Computed values

Compound  Symmetry  Functional  Result
Zr₂NiTe₄  Cm  r2SCAN+rVV10  modulus of rigidity (G) 34.7 GPa; Young modulus 86.3 GPa; Poisson's ratio ν 0.24; density 6.85 g/cm³; inverse volume compressibility 56.2 GPa; elastic anisotropy (universal index) 0.56
OsTl₂KCl₈  P2/m  r2SCAN+rVV10  hole effective mass m_h* at 8° from [001] 0.61 m_0; b-axis hole mass m_h,b 2.3 m_0; hole effective mass at 8° from the a* axis 2.7 m_0
Pt₂PdLa₄  C2/m  r²SCAN  real relative permittivity (n² − k²) at 633 nm -2.9; ε″(633 nm) 14
Ga11O15N  P1  r²SCAN  energy separation ΔE to the next valence band 0.03 eV
MnGaAlSe4  I-4  r2SCAN+rVV10 shifted to the HSE06 gap  long-wavelength index of refraction 2.42; electronic dielectric constant 5.86; n at 589 nm 2.56; optical anisotropy Δn in the long-wavelength limit 0.014; refractive-index anisotropy at 589 nm 0.012; Abbe number 13
Al₂ZnTe₃Se  P1  GW (G₀W₀@r2SCAN)  calculated bandgap 2.85 eV
Y₈GeSe₃S₃  R-3m  r²SCAN  interband ε_2 at 0.5 eV 67; interband ε_2 at 0.75 eV 27; interband ε_2 at 1 eV 19; interband ε_2 at 1.25 eV 13; interband ε_2 at 1.5 eV 12; interband ε_2 at 2 eV 6.1
NpCdKBr₆  P-31c  r2SCAN+U  main component V_zz of the EFG tensor at Br -12.5 ×10²¹ V/m²; EFG asymmetry (Br) 0.74; magnitude of C_Q(Br) 93.6 MHz; maximum bromine nuclear quadrupole resonance (NQR) frequency 50.9 MHz